Calculated properties

Sn4Ge7Si in P3m1 (-1.6% biaxial strain in the (0001) plane) was studied in optB88-vdW, where its calculated electronic band gap equals 0.0 eV.